Calculated properties

Within RPBE on r²SCAN geometries, substitutional molybdenum on an copper site in a-Cu50Ta50 (avg. over sites) (remark: the same calculation in r2SCAN missed its lab check; a learned potential made the glass; only 1 site gave a value; sites were chosen for an easy hop of the host's atom) is found to have an excess activation energy of vacancy-mediated hopping over Cu's own (hop barrier difference less vacancy binding) of 0.10 eV.
substitutional magnesium on an copper site in a-Cu50Ta50 (avg. over sites) was studied in PBEsol on r²SCAN geometries (remark: the same calculation in r2SCAN missed its lab check; a learned potential made the glass; only 1 site gave a value; sites were chosen for an easy hop of the host's atom), where its excess activation energy of vacancy-mediated hopping over Cu's own (hop barrier difference less vacancy binding) equals -0.32 eV.